DFT results

ZrTiC2 (R-3m), (10-14) surface / the study of adsorption in HSE06+D4 (starting from r2SCAN's structures) / ΔE_ads of H (HSE06-D4) -0.87 eV / ΔE_ads of N (HSE06-D4) -0.52 eV / hydrogen adsorption energy minus nitrogen adsorption energy using HSE06 with the D4 dispersion correction -0.35 eV
rock salt MnO (Fm-3m), (1 0 0) surface / r2SCAN+U / ionisation energy 4.3 eV